First-principles data

Q: What does PBEsol+SOC give for cubic Fe4 Nb1 Pd1 (space group F4̄3m, #216)?
A: The net spin moment is 1.24 μ_B/atom.

Q: What does DFT-LDA give for monoclinic Cs1 S2 V1 (space group C2/c, #15)?
A: The net spin moment is 0.11 μ_B/atom.